compound & symmetry & system & method & remark & result \\
\hline
WN & Pm-3m & neutral N vacancy, removed N referred to the pure element & RPBE on rescaled r²SCAN geometries & not checked against measurements & formation energy 2.43 eV \\
amorphous oxide with a metal composition of In:Ga:Zn = 5:1:3 & - & O atom (bonded to 2 In and 1 Zn; to 3 In and 1 Zn without the defect; 2.83 Å from the defect) at an O vacancy (charge 0; the missing O was bonded to 3 In and 1 Zn; nearest metals In at 1.7 Å, In at 1.9 Å, Zn at 2.2 Å, In at 2.7 Å and In at 3.5 Å) & HSE06 on r²SCAN geometries & such values missed their lab check; a learned potential made the glass & ¹⁷O quadrupolar coupling constant C_Q -2.85 MHz \\
nickel monoaluminide & Pm$\bar{3}$m & Ni-on-Al antisite & PBEsol + dilute-defect thermodynamics & not checked against measurements & low-T effective defect formation energy, E$_{f}$^eff, for the on-stoichiometry crystal 0.66 eV \\
amorphous In-Ga oxide (In:Ga = 2:1) & - & O atom (bonded to 3 In and 1 Ga at 2.07 to 2.27 Å), defect-free, quenched sample 2 & DFT (r2SCAN) & such values missed their lab check; a learned potential made the glass & ¹⁷O quadrupolar coupling constant C_Q -3.42 MHz; quadrupolar asymmetry parameter η$_{Q}$ 0.26 \\
one Zr atom adsorbed on clean p(2×2)-reconstructed Si(100) with asymmetric dimers & - & - & rev-vdW-DF2 & the same calculation in r2SCAN+rVV10 missed its lab check on barriers; assumes that the spin changes freely along the path & minimum activation energy for surface diffusion by hopping 1.846 eV \\
gas-phase dissociation MgCl(NHtBu)⁻ → Mg(NHtBu)⁻ + Cl & - & - & ωB97M-V//ωB97X-D3(BJ) & not checked against measurements & dissociation energy at 0 K 4.37 eV \\
amorphous In-Ga-Zn oxide (In:Ga:Zn = 2:1:2) & - & Ga atom (bonded to 4 O; 2.52 Å from the defect) at interstitial H (charge +1; as a hydroxyl; nearest metals Zn at 2.4 Å, In at 2.5 Å, Ga at 2.5 Å, Ga at 2.5 Å and Zn at 2.6 Å) & HSE06 on r²SCAN geometries & such values missed their lab check; a learned potential made the glass & quadrupole interaction constant C_Q of the ⁷¹Ga nucleus 24.1 MHz \\
β-silicon nitride & P6$_{3}$/m & Cr replacing Si, charge 0, spin 1, about Cs symmetry, nucleus: Si with 4 N at 1.71 to 1.74 Å, 2.94 Å from the atom with the most spin, mean of 4 alike & hybrid DFT (HSE06) & the isotropic part lacks core polarization & ²⁹Si isotropic hyperfine coupling constant -8.03 MHz; anisotropic HF interaction constant b for ²⁹Si (defined by A∥ = a + 2b) -0.87 MHz \\
α-PbO$_{2}$-type polymorph of TiO$_{2}$ with 4 substitutional F (O site) and 1 Ti vacancy per 8 TiO$_{2}$ units & - & lowest arrangement found, stress-free & r²SCAN+rVV10 & this method missed its lab check; these methods wrongly put other TiO2 phases below rutile; the α-PbO2-type cell's phonons weren't tested & total-energy difference (this phase minus rutile) 6.5 meV per formula unit \\
aluminum & Fm$\bar{3}$m & (111) cleavage with Os replacing Al atoms at the fracture plane, 3.63 Os per nm² or 1 per 4 primitive cells of the plane, neutral cell, cut between atomic planes 2.30 Å apart & r²SCAN+rVV10 on r²SCAN geometries & not checked against measurements & relaxed work of separation W$_{sep}$ (both surfaces combined) 2.52 J m-2 \\
gas-phase reaction PH2(OEt) → PH + EtOH & - & - & PBE0-D3(BJ) & - & absolute wavenumber of the transition state's imaginary normal mode 1420 cm^-1; R$_{TS}$(P-H) for bond breaking 1.618 Å; R$_{TS}$(P-O) for bond breaking 1.910 Å; O···H separation in the TS structure for the nascent bond 1.180 Å \\
C2H6 adsorbed on Mo(111) & - & - & rev-vdW-DF2 & this method missed its lab check on binding energies & harmonic ΔG$_{ads}$ at 200 °C, 10 Pa 0.70 eV; harmonic ΔG$_{ads}$ at 300 °C, 10 Pa 0.90 eV; harmonic ΔG$_{ads}$ at 400 °C, 10 Pa 1.09 eV \\
amorphous form of Ga$_{2}$O$_{3}$ & - & Ga atom (bonded to 4 O at 1.80 to 1.84 Å), defect-free, quenched sample 1 & DFT (r2SCAN) & such values missed their lab check; a learned potential made the glass; the sign means little, as η is near 1 & quadrupole interaction constant C_Q of the ⁷¹Ga nucleus -6.1 MHz; quadrupolar asymmetry parameter η$_{Q}$ 1 \\
pristine (100) surface of TiN & - & reaction Ru(EtCp)(dmpd) → Ru(EtCp)* + dmpd* (Ru(EtCp)(dmpd) = (2,4-dimethylpentadienyl)(ethylcyclopentadienyl)ruthenium) at a full inhibitor layer of aniline (bound by aniline → C6H6N* + ½ H2; 4.5 per nm²), 1.78 nm² cell & r²SCAN+rVV10 & not checked against measurements; a surface atom is drawn up, over an unknown barrier; from a constrained structure, not a true saddle; its electronic state is in doubt & ΔE$_{TS}$ (vs. separated reactants) 5.85 eV; activation barrier from the adsorbed state 6.40 eV; ΔE‡ shift of the TS level by the inhibitor (inhibited − uninhibited, best site on each) 5.76 eV \\
amorphous Al$_{2}$O$_{3}$/amorphous InGaZn$_{4}$O$_{7}$ heterostructure & - & Zn atom (bonded to 3 O at 1.86 to 1.92 Å; 1.8 Å from the defect's centre; at the interface) at an O vacancy with added 2 H (charge +4; 0.3 Å into the amorphous InGaZn4O7 from the interface) in a stack & PBEsol ΔSCF on HSE06 geometries & atoms' shifts narrowly missed their lab check; one small model of the interface; includes a wider rearrangement of the stack; atoms move off their sites; the passivant doesn't stay bonded at the defect & Zn 2p chemical shift from the average binding energy in the bulk-like region of the amorphous InGaZn$_{4}$O$_{7}$ in the absence of the defect 1.69 eV; initial-state part of ΔE$_{B}$(Zn 2p) w.r.t. the mean E$_{B}$ of interior sites in amorphous InGaZn$_{4}$O$_{7}$ with the defect absent 1.56 eV; core-hole screening part of the zinc 2p XPS peak shift from the mean position inside the defect-free amorphous InGaZn$_{4}$O$_{7}$ layer 0.13 eV \\
aqueous cleavage of the Si-O bond of Si(CH3)-O at a corner of the cage Si4O6, whose other corners bear H (a cluster model of a low-k organosilicate) by HF2⁻ & - & 3 further explicit waters, etchant at 1 mol/L, associative path & ωB97M-V/SMD//B3LYP-D4 & this method missed its lab check; the change with temperature is unreliable & largest free energy barrier at 80 °C measured from the reactants or any preceding minimum 55.6 kJ mol⁻¹; log10 of the Eyring rate constant per bond (s⁻¹) at 80 °C and 1 M etchant 4.6 \\
gas-phase silyl group transfer between MoOCl$_{4}$ and Si$_{2}$H$_{6}$ producing MoO(SiH$_{3}$)Cl$_{3}$ and SiH$_{3}$Cl & - & - & ωB97X-D3(BJ) & - & reaction entropy ΔS$_{r}$ (298 K, 1 bar) 11.3 J/(mol K); change in zero-point energy on reaction 4.3 kJ mol⁻¹ \\
H-elimination step cyclo[C(CH$_{2}$CH$_{2}$)CH(O)CHCHCHCH]* → cyclo[C(CH$_{2}$CH)CH(O)CHCHCHCH]* + H* on an Ru(10$\bar{1}$1) slab & - & - & r²SCAN+rVV10//rev-vdW-DF2 & the same calculation in rev-vdW-DF2 missed its lab check & intrinsic activation energy of the surface step, from the adsorbed reactant 0.30 eV \\
amorphous oxide with a metal composition of In:Ga:Zn = 1:2:1 & - & In atom (neighbours O at 2.01, 2.18, 2.25, 2.49 and 2.58 Å; H at 1.82 Å; nearest metal In at 3.04 Å; 1.82 Å from the defect) at an O vacancy holding two H (charge 0; as two H on metals; the missing O was bonded to 3 In; nearest metals In at 2.1 Å, In at 2.1 Å, In at 2.1 Å, Ga at 3.2 Å and Zn at 3.7 Å) & LAK ΔSCF on r²SCAN geometries & not checked against measurements; a learned potential made the glass & In 3d chemical shift in binding energy, referenced to the average of all In sites in the defect-free film 0.36 eV \\
O_i defect in amorphous In-Ga-Zn oxide, cation ratio In:Ga:Zn = 2:1:1 & - & at a site where it rests at charge 0 as a peroxide ion, with O bonded to Zn at 2.09 Å, Zn at 2.13 Å, In at 2.36 Å, and O bonded to Ga at 1.95 Å, Zn at 2.08 Å, In at 2.36 Å, Fermi level at the conduction band minimum, against ½O2 & DFT (r2SCAN) & a learned potential made the glass; not checked against measurements, and a related check on crystals missed; a single hole may be bound too weakly; one site in one model; includes a lasting rearrangement of the glass & formation energy in charge state -1 0.19 eV \\
cyclo[CCHCHCHCH] adsorbed on Rh(111) precovered with 4.0 CO per nm² & - & 1.01 nm² cell & r²SCAN+rVV10//rev-vdW-DF2 & the same calculation in rev-vdW-DF2 missed its lab check on clean surfaces; the slab's lower magnetic state isn't used & formation energy ΔE$_{f}$ with respect to gaseous CH$_{4}$ and H$_{2}$ 5.13 eV; adsorption energy penalty vs. the clean surface (positive = weaker binding) -0.18 eV \\
CH$_{2}$CCC adsorbed on the Ni/Si-terminated NiSi(111) surface & - & - & RPBE//rev-vdW-DF2 & the same calculation in rev-vdW-DF2 missed its lab check & formation energy ΔE$_{f}$ with respect to gaseous CH$_{4}$ and H$_{2}$ 6.37 eV \\
bulk tetragonal (P42/nmc) ZrO2 & - & - & r²SCAN+rVV10 & not checked against measurements & volume per cation 33.62 Å³; E − E(bulk monoclinic P21/c) 60.9 meV per cation \\
water-solvated [ZrF$_{4}$(H$_{2}$O)$_{4}$] complex & - & dodecahedral, singlet & ωB97M-V/SMD//B3LYP-D4 with no outer waters & - & q$_{IAO}$(Zr) 1.85 e; mean IAO partial charge on the F ligands -0.61 e; IAO charge per coordinated H2O (avg.) 0.15 e; most positive H atomic charge (IAO) 0.429 e \\